Computed values

We ran r²SCAN on Mg31ZnO32 (space group Pm-3m) and found that its mean linear thermal expansion (100 K) is 2.6 ppm/K, its mean linear thermal expansion (200 K) is 8.0 ppm/K, its mean linear thermal expansion (300 K) is 10.8 ppm/K, its mean linear thermal expansion (400 K) is 12.1 ppm/K, its mean linear thermal expansion (500 K) is 12.8 ppm/K and its mean linear thermal expansion (700 K) is 13.5 ppm/K.